Computed values

mercury titanate (HgTiO$_{3}$) [No. 161] by r2SCAN with the gap of HSE06, with independent particles → highest principal refractive index n$_{max}$ (633 nm) 2.67
BaAgHSe [No. 129] by r2SCAN with the gap of HSE06, with independent particles → highest principal refractive index n$_{max}$ (633 nm) 2.65
ilmenite-type TiSnO$_{3}$ [No. 148] by r2SCAN with the gap of HSE06, with independent particles → highest principal refractive index n$_{max}$ (633 nm) 2.39
La4HfTiNb2O6N6 [P1], gap: HSE06, wavelength: 633, height: 127 by r2SCAN with the gap of HSE06, with independent particles → highest principal refractive index n$_{max}$ (633 nm) 2.89